First-principles data

With PET-OMAD-S (machine-learned potential), we obtain for CaAl2Te4 in P-42m a minimum optical phonon frequency ω_min at the Γ point (imaginary modes negative) of 49.54 cm^-1.
Calculations on Ta8V in I4/mmm with SevenNet-l3i5 (machine-learned potential) yield a minimum optical phonon frequency ω_min at the Γ point (imaginary modes negative) of 59.67 cm^-1.
With SevenNet-l3i5 (machine-learned potential), we obtain for LaScAl2O6 in R32 a minimum optical phonon frequency ω_min at the Γ point (imaginary modes negative) of -198.0 cm^-1.
With MACE-MPA-0 (machine-learned potential), we obtain for CaH4O2Br2 in C2/m a minimum optical phonon frequency ω_min at the Γ point (imaginary modes negative) of 33.22 cm^-1.
Calculations on CoCu in P-3m1 with PBEsol yield a minimum optical phonon frequency ω_min at the Γ point (imaginary modes negative) of 72.63 cm^-1.
Calculations on ZrGe3 in Cmcm with PBEsol yield a minimum optical phonon frequency ω_min at the Γ point (imaginary modes negative) of 46.97 cm^-1.
With r2SCAN, we obtain for MnPd3Ni4 in I4/mmm a minimum optical phonon frequency ω_min at the Γ point (imaginary modes negative) of 109.6 cm^-1.
With MACE-MPA-0 (machine-learned potential), we obtain for KBiZr2O6 in R3 a minimum optical phonon frequency ω_min at the Γ point (imaginary modes negative) of 84.72 cm^-1.
With PBEsol, we obtain for Ta2W3Al2 in R-3m a minimum optical phonon frequency ω_min at the Γ point (imaginary modes negative) of 98.70 cm^-1.
Calculations on Mg2HgMnTe4 in P3m1 with SevenNet-0 (machine-learned potential) (remark: not the ground state) yield a minimum optical phonon frequency ω_min at the Γ point (imaginary modes negative) of 22.95 cm^-1.
With rev-vdW-DF2, we obtain for Ga3AlSe2S2 in P3m1 a minimum optical phonon frequency ω_min at the Γ point (imaginary modes negative) of 24.16 cm^-1.
Calculations on LiFeC2O6 in R-3 with PET-OMat-S (machine-learned potential) (remark: not the ground state) yield a minimum optical phonon frequency ω_min at the Γ point (imaginary modes negative) of 189.7 cm^-1.
With PBEsol, we obtain for InAlPSb in P3m1 a minimum optical phonon frequency ω_min at the Γ point (imaginary modes negative) of 44.09 cm^-1.
With r²SCAN+D3(BJ), we obtain for S2As2O9 in P2_1/c (pressure: 2 GPa) a minimum optical phonon frequency ω_min at the Γ point (imaginary modes negative) of 30.45 cm^-1.
Calculations on Pb2LaTaO6 in R-3 with SOGGA yield a minimum optical phonon frequency ω_min at the Γ point (imaginary modes negative) of 58.31 cm^-1.
Calculations on K2HfPoO6 in Fm-3m with PET-MAD-S 1.6 (machine-learned potential) yield a minimum optical phonon frequency ω_min at the Γ point (imaginary modes negative) of 106.8 cm^-1.